DFT results

Calculations on the reaction Ti(NMe2)3* → Ti(NMe2)2* + NMe2* (further dissociation; following Ti(NMe2)4 → Ti(NMe2)3* + NMe2*; the grafted Ti is bonded to four Mo of the surface) on clean (110) surface of Mo (surface cell area 1.12 nm²) with r2SCAN+rVV10 yield a Bader charge of reacting Mo (TS) of 0.16 e, a Bader charge of reacting Ti (TS) of 1.51 e and a Bader charge of reacting N (TS) of -1.19 e. Calculations on Cu on Y's site in cubic Y2O3 (Ia-3) (charge +1, spin 1/2, on the Y site with 6 O at a mean 2.28 Å, about C1 symmetry, nucleus: Y with 6 O at 2.20 to 2.29 Å, 2.27 Å from the atom with the most spin) with r2SCAN on HSE06 geometries (remark: hardly checked against measurements for such a metal; the isotropic part lacks core polarization) yield an isotropic hyperfine constant a of yttrium-89 of 8.50 MHz and a ⁸⁹Y dipolar hyperfine coupling constant T (A∥ = A_iso + 2T) of -0.17 MHz. Calculations on an individual Rh adatom on Rh(111) with a 25% monolayer coverage of I with transition-state theory on PBEsol (remark: not checked against measurements; the added element's arrangement is assumed; the prefactor is assumed, and may be tenfold off) yield a Γ_hop per path in the easiest direction at 25 °C of 5e+08 s⁻¹, a Γ_hop per path in the easiest direction at 100 °C of 4.2e+09 s⁻¹, a Γ_hop per path in the easiest direction at 250 °C of 5.1e+10 s⁻¹ and a Γ_hop per path in the easiest direction at 400 °C of 2.2e+11 s⁻¹. Calculations on two H trapped at one O vacancy in amorphous Ga–Zn–O with an Ga:Zn cation ratio of 1:1 (site-averaged) with HISS + transition-state theory with r2SCAN prefactors (remark: a learned potential made the glass; not checked against measurements) yield a log10(Γ/s⁻¹) of the minimum-barrier 2 H(metal) → H(metal) + hydroxyl transition, q = 0, T = 100 °C of -8.3, a log10(Γ/s⁻¹) of the minimum-barrier 2 H(metal) → H(metal) + hydroxyl transition, q = 0, T = 250 °C of -2.2 and a log10(Γ/s⁻¹) of the minimum-barrier 2 H(metal) → H(metal) + hydroxyl transition, q = 0, T = 400 °C of 1.2.